Relaxed structures from a DFT study of SiHI2 adsorbed on Si-terminated Mo3Si(110) precovered with 8.9 Si per nm²

They can include metastable forms and reference structures, such as a clean host or a free molecule. Learned potentials proposed many of the starting structures, and made any amorphous part.

A slab (HI2Mo48Si37), relaxed in rev-vdW-DF2 with the first 32 atoms held:
88
Lattice="11.9807 0 0 -3.9936 11.2955 0 0 0 25" pbc="T T F"
Si 5.99 0 6
Si 9.984 1.412 6
Si 1.997 2.824 6
Si 5.99 4.236 6
Si -1.997 5.648 6
Si 1.997 7.06 6
Si 5.99 8.472 6
Si -1.997 9.884 6
Mo 0.499 0.706 6.865
Mo 3.494 0.706 6.865
Mo -0.499 3.53 6.865
Mo 8.486 3.53 6.865
Mo 4.493 6.354 6.865
Mo 7.488 6.354 6.865
Mo 0.499 9.178 6.865
Mo 3.494 9.178 6.865
Mo 7.987 0.706 7.729
Mo 5.99 2.118 7.729
Mo 3.994 3.53 7.729
Mo 1.997 4.942 7.729
Mo 0 6.354 7.729
Mo -1.997 7.766 7.729
Mo 7.987 9.178 7.729
Mo 5.99 10.589 7.729
Mo 1.498 2.118 8.594
Mo 10.483 2.118 8.594
Mo 6.489 4.942 8.594
Mo 9.485 4.942 8.594
Mo 2.496 7.766 8.594
Mo 5.491 7.766 8.594
Mo -1.498 10.589 8.594
Mo 1.498 10.589 8.594
Si 7.98 2.828 9.447
Si 0.007 4.233 9.449
Si 7.983 7.064 9.429
Si 0.014 8.477 9.438
Si 3.979 9.877 9.438
Si -3.989 11.289 9.426
Si 3.991 1.409 9.454
Si 3.994 5.653 9.457
Mo 9.44 0.662 10.298
Mo 6.486 0.769 10.332
Mo 5.434 3.483 10.313
Mo 2.551 3.589 10.313
Mo 1.504 6.29 10.34
Mo -1.45 6.396 10.3
Mo -2.526 9.137 10.302
Mo 6.521 9.217 10.302
Mo 2.01 0.718 11.121
Mo -0.023 2.084 11.114
Mo 8.005 4.972 11.117
Mo 5.976 6.341 11.125
Mo 9.982 3.529 11.16
Mo 4 7.758 11.17
Mo 1.997 9.178 11.17
Mo -0.007 10.596 11.167
Mo 7.631 2.206 12.107
Mo 0.351 4.848 12.114
Mo 8.444 7.655 12.085
Mo -0.409 7.871 12.073
Mo 4.406 10.485 12.069
Mo 7.538 10.701 12.085
Mo 4.401 2.053 12.267
Mo 3.57 5.02 12.315
Si 1.972 2.925 12.667
Si 5.997 4.119 12.683
Si 6.079 0.146 12.812
Si 9.954 1.337 12.769
Si -1.971 5.718 12.771
Si 1.899 6.92 12.819
Si 6.113 8.613 12.761
Si -2.104 9.756 12.759
Si 0.836 0.896 13.628
Si 7.166 6.149 13.626
Si 3.252 8.843 13.644
Si 0.717 9.531 13.65
Si 3.253 0.306 13.687
Si -0.462 3.049 13.701
Si 8.435 3.997 13.707
Si 4.781 6.799 13.672
H 3.509 4.834 14.15
Si 8.008 0.785 14.299
Si -0.032 6.271 14.309
Si -2.028 7.753 14.296
Si 6.016 10.613 14.302
Si 4.036 3.247 14.432
I 2.17 3.102 16.2
I 5.857 3.705 16.176

A slab (HI2Mo48Si37), relaxed in rev-vdW-DF2 with the first 32 atoms held:
88
Lattice="11.9807 0 0 -3.9936 11.2955 0 0 0 25" pbc="T T F"
Si 5.99 0 6
Si 9.984 1.412 6
Si 1.997 2.824 6
Si 5.99 4.236 6
Si -1.997 5.648 6
Si 1.997 7.06 6
Si 5.99 8.472 6
Si -1.997 9.884 6
Mo 0.499 0.706 6.865
Mo 3.494 0.706 6.865
Mo -0.499 3.53 6.865
Mo 8.486 3.53 6.865
Mo 4.493 6.354 6.865
Mo 7.488 6.354 6.865
Mo 0.499 9.178 6.865
Mo 3.494 9.178 6.865
Mo 7.987 0.706 7.729
Mo 5.99 2.118 7.729
Mo 3.994 3.53 7.729
Mo 1.997 4.942 7.729
Mo 0 6.354 7.729
Mo -1.997 7.766 7.729
Mo 7.987 9.178 7.729
Mo 5.99 10.589 7.729
Mo 1.498 2.118 8.594
Mo 10.483 2.118 8.594
Mo 6.489 4.942 8.594
Mo 9.485 4.942 8.594
Mo 2.496 7.766 8.594
Mo 5.491 7.766 8.594
Mo -1.498 10.589 8.594
Mo 1.498 10.589 8.594
Si 0 -0.001 9.438
Si 4.005 1.407 9.435
Si -0.006 4.238 9.445
Si 4.003 5.651 9.44
Si 7.977 7.058 9.441
Si -0.001 8.475 9.429
Si 3.991 9.885 9.437
Si 7.992 2.833 9.463
Mo 9.445 0.672 10.322
Mo 6.525 0.763 10.328
Mo 5.477 3.461 10.329
Mo 2.538 3.576 10.285
Mo 1.464 6.311 10.31
Mo -1.478 6.392 10.311
Mo -2.537 9.14 10.304
Mo 6.521 9.225 10.32
Mo 2.021 0.732 11.125
Mo 0.006 2.118 11.123
Mo 5.977 6.342 11.14
Mo 3.997 7.763 11.145
Mo 1.995 9.167 11.146
Mo -0.005 10.598 11.145
Mo 9.988 3.535 11.171
Mo 7.994 4.95 11.167
Mo 3.501 5.047 12.05
Mo 0.367 4.878 12.111
Mo 8.434 7.654 12.102
Mo -0.421 7.887 12.068
Mo 4.415 10.44 12.102
Mo 7.559 10.733 12.11
Mo 4.429 2.017 12.193
Mo 7.66 2.155 12.226
Si 6.057 0.085 12.728
Si 2.042 2.976 12.716
Si 5.922 4.169 12.731
Si 10.039 1.381 12.768
Si -1.963 5.726 12.8
Si 1.908 6.937 12.779
Si 6.104 8.58 12.789
Si -2.088 9.769 12.754
Si 0.907 0.948 13.64
Si 4.69 6.636 13.637
Si 0.729 9.519 13.645
Si 3.294 0.323 13.693
Si -0.407 3.088 13.706
Si 8.431 4.037 13.72
Si 7.122 6.184 13.657
Si 3.258 8.797 13.66
Si 8.15 0.621 14.211
Si -0.01 6.343 14.303
Si -2.048 7.767 14.303
Si 6.196 10.627 14.287
Si 4.8 2.884 14.479
H 5.914 2.639 15.442
I 3.137 3.918 16.053
I 7.109 0.191 16.46

A slab (HI2Mo48Si37), relaxed in rev-vdW-DF2 with the first 32 atoms held:
88
Lattice="11.9807 0 0 -3.9936 11.2955 0 0 0 25" pbc="T T F"
Si 5.99 0 6
Si 9.984 1.412 6
Si 1.997 2.824 6
Si 5.99 4.236 6
Si -1.997 5.648 6
Si 1.997 7.06 6
Si 5.99 8.472 6
Si -1.997 9.884 6
Mo 0.499 0.706 6.865
Mo 3.494 0.706 6.865
Mo -0.499 3.53 6.865
Mo 8.486 3.53 6.865
Mo 4.493 6.354 6.865
Mo 7.488 6.354 6.865
Mo 0.499 9.178 6.865
Mo 3.494 9.178 6.865
Mo 7.987 0.706 7.729
Mo 5.99 2.118 7.729
Mo 3.994 3.53 7.729
Mo 1.997 4.942 7.729
Mo 0 6.354 7.729
Mo -1.997 7.766 7.729
Mo 7.987 9.178 7.729
Mo 5.99 10.589 7.729
Mo 1.498 2.118 8.594
Mo 10.483 2.118 8.594
Mo 6.489 4.942 8.594
Mo 9.485 4.942 8.594
Mo 2.496 7.766 8.594
Mo 5.491 7.766 8.594
Mo -1.498 10.589 8.594
Mo 1.498 10.589 8.594
Si 0.004 -0.001 9.44
Si 4 1.405 9.441
Si -0.01 4.237 9.449
Si 3.992 5.654 9.438
Si 7.978 7.061 9.443
Si -0.003 8.477 9.43
Si 3.992 9.878 9.438
Si 8.001 2.826 9.454
Mo 9.458 0.661 10.321
Mo 6.537 0.753 10.313
Mo 5.481 3.469 10.298
Mo 2.52 3.586 10.287
Mo 1.454 6.309 10.314
Mo -1.478 6.396 10.318
Mo -2.543 9.14 10.316
Mo 6.521 9.223 10.322
Mo 2.017 0.736 11.128
Mo 0.01 2.121 11.137
Mo 7.984 4.943 11.147
Mo 5.969 6.326 11.133
Mo 3.992 7.751 11.145
Mo -0.004 10.599 11.143
Mo 9.989 3.54 11.165
Mo 1.993 9.167 11.155
Mo 4.463 2.055 12.075
Mo 0.357 4.889 12.132
Mo 3.51 5.015 12.068
Mo 8.418 7.643 12.117
Mo -0.429 7.902 12.073
Mo 4.41 10.431 12.105
Mo 7.553 10.73 12.126
Mo 7.647 2.172 12.168
Si 6.037 0.12 12.728
Si 2.082 2.96 12.733
Si 5.895 4.109 12.746
Si 10.026 1.382 12.772
Si -1.989 5.719 12.8
Si 1.911 6.931 12.774
Si 6.085 8.562 12.781
Si -2.084 9.795 12.768
Si 0.91 0.942 13.64
Si 7.104 6.119 13.636
Si 0.739 9.535 13.647
Si 3.342 0.424 13.652
Si -0.417 3.076 13.701
Si 8.427 4.002 13.711
Si 4.662 6.618 13.652
Si 3.241 8.792 13.658
Si 8.1 0.635 14.152
Si -0.058 6.385 14.297
Si -2.086 7.8 14.291
Si 6.159 10.625 14.296
Si 7.045 0.669 16.229
H 5.571 0.906 16.156
I 8.026 2.594 17.427
I 3.425 9.826 17.396

A slab (HI2Mo48Si37), relaxed in rev-vdW-DF2 with the first 32 atoms held:
88
Lattice="11.9807 0 0 -3.9936 11.2955 0 0 0 25" pbc="T T F"
Si 5.99 0 6
Si 9.984 1.412 6
Si 1.997 2.824 6
Si 5.99 4.236 6
Si -1.997 5.648 6
Si 1.997 7.06 6
Si 5.99 8.472 6
Si -1.997 9.884 6
Mo 0.499 0.706 6.865
Mo 3.494 0.706 6.865
Mo -0.499 3.53 6.865
Mo 8.486 3.53 6.865
Mo 4.493 6.354 6.865
Mo 7.488 6.354 6.865
Mo 0.499 9.178 6.865
Mo 3.494 9.178 6.865
Mo 7.987 0.706 7.729
Mo 5.99 2.118 7.729
Mo 3.994 3.53 7.729
Mo 1.997 4.942 7.729
Mo 0 6.354 7.729
Mo -1.997 7.766 7.729
Mo 7.987 9.178 7.729
Mo 5.99 10.589 7.729
Mo 1.498 2.118 8.594
Mo 10.483 2.118 8.594
Mo 6.489 4.942 8.594
Mo 9.485 4.942 8.594
Mo 2.496 7.766 8.594
Mo 5.491 7.766 8.594
Mo -1.498 10.589 8.594
Mo 1.498 10.589 8.594
Si 0.006 0 9.431
Si 0.006 4.232 9.449
Si 7.983 7.061 9.43
Si 0.01 8.475 9.436
Si 3.984 9.881 9.434
Si 3.994 1.409 9.464
Si 7.979 2.829 9.451
Si 3.995 5.647 9.454
Mo 9.448 0.666 10.301
Mo 6.491 0.766 10.334
Mo 5.43 3.477 10.32
Mo 2.553 3.576 10.307
Mo 1.5 6.295 10.337
Mo -1.459 6.396 10.305
Mo -2.53 9.136 10.302
Mo 6.527 9.221 10.3
Mo 2.016 0.717 11.121
Mo -0.008 2.093 11.134
Mo 7.994 4.963 11.131
Mo 5.971 6.343 11.119
Mo 4 7.758 11.148
Mo 9.984 3.53 11.159
Mo 2 9.177 11.167
Mo -0.002 10.597 11.151
Mo 7.641 2.203 12.1
Mo 0.336 4.863 12.091
Mo 8.436 7.641 12.095
Mo -0.417 7.877 12.073
Mo 4.421 10.48 12.065
Mo 7.54 10.71 12.092
Mo 4.493 2.032 12.313
Mo 3.509 5.06 12.298
Si 2.033 2.945 12.687
Si 5.956 4.142 12.703
Si 6.113 0.111 12.799
Si 9.965 1.347 12.777
Si -1.986 5.711 12.778
Si 1.881 6.949 12.82
Si 6.111 8.602 12.754
Si -2.124 9.741 12.757
Si 3.193 0.288 13.628
Si 0.841 0.933 13.637
Si 7.135 6.152 13.645
Si 3.297 8.823 13.631
Si 0.725 9.535 13.641
Si -0.435 3.069 13.688
Si 8.405 4.003 13.696
Si 4.783 6.744 13.668
Si 8.035 0.762 14.297
Si -0.057 6.297 14.288
Si -2.055 7.747 14.3
Si 6.054 10.611 14.296
Si 3.172 4.579 14.744
I 4.684 2.467 15.328
H 1.916 4.059 15.381
I 3.902 6.096 16.693

A slab (HI2Mo48Si37), relaxed in rev-vdW-DF2 with the first 32 atoms held:
88
Lattice="11.9807 0 0 -3.9936 11.2955 0 0 0 25" pbc="T T F"
Si 5.99 0 6
Si 9.984 1.412 6
Si 1.997 2.824 6
Si 5.99 4.236 6
Si -1.997 5.648 6
Si 1.997 7.06 6
Si 5.99 8.472 6
Si -1.997 9.884 6
Mo 0.499 0.706 6.865
Mo 3.494 0.706 6.865
Mo -0.499 3.53 6.865
Mo 8.486 3.53 6.865
Mo 4.493 6.354 6.865
Mo 7.488 6.354 6.865
Mo 0.499 9.178 6.865
Mo 3.494 9.178 6.865
Mo 7.987 0.706 7.729
Mo 5.99 2.118 7.729
Mo 3.994 3.53 7.729
Mo 1.997 4.942 7.729
Mo 0 6.354 7.729
Mo -1.997 7.766 7.729
Mo 7.987 9.178 7.729
Mo 5.99 10.589 7.729
Mo 1.498 2.118 8.594
Mo 10.483 2.118 8.594
Mo 6.489 4.942 8.594
Mo 9.485 4.942 8.594
Mo 2.496 7.766 8.594
Mo 5.491 7.766 8.594
Mo -1.498 10.589 8.594
Mo 1.498 10.589 8.594
Si 0.003 0 9.437
Si 4.001 1.405 9.439
Si -0.01 4.237 9.449
Si 3.992 5.654 9.438
Si 7.978 7.06 9.443
Si -0.002 8.477 9.43
Si 3.992 9.879 9.44
Si 8.002 2.826 9.452
Mo 9.457 0.66 10.322
Mo 6.536 0.751 10.318
Mo 5.48 3.47 10.296
Mo 2.519 3.587 10.286
Mo 1.455 6.309 10.315
Mo -1.477 6.395 10.319
Mo -2.543 9.138 10.315
Mo 6.52 9.223 10.322
Mo 2.018 0.734 11.123
Mo 0.01 2.12 11.137
Mo 7.984 4.945 11.149
Mo 5.968 6.326 11.132
Mo 3.991 7.752 11.147
Mo -0.004 10.598 11.139
Mo 9.989 3.537 11.169
Mo 1.994 9.171 11.155
Mo 4.461 2.054 12.07
Mo 0.358 4.887 12.133
Mo 3.513 5.012 12.068
Mo 8.419 7.644 12.117
Mo -0.428 7.902 12.073
Mo 4.408 10.434 12.117
Mo 7.558 10.729 12.119
Mo 7.646 2.177 12.159
Si 6.035 0.126 12.743
Si 2.083 2.957 12.733
Si 5.894 4.111 12.745
Si 10.028 1.376 12.773
Si -1.986 5.72 12.799
Si 1.911 6.928 12.776
Si 6.087 8.564 12.779
Si -2.081 9.793 12.765
Si 3.346 0.419 13.648
Si 0.914 0.937 13.638
Si 7.095 6.128 13.636
Si 0.739 9.538 13.647
Si -0.412 3.071 13.701
Si 8.415 4.011 13.709
Si 4.657 6.616 13.652
Si 3.245 8.78 13.657
Si 8.099 0.661 14.147
Si -0.056 6.383 14.297
Si -2.083 7.798 14.291
Si 6.17 10.615 14.294
Si 7.405 0.764 16.375
I 5.36 2.143 16.553
H 8.434 1.425 17.227
I 3.082 9.782 17.273
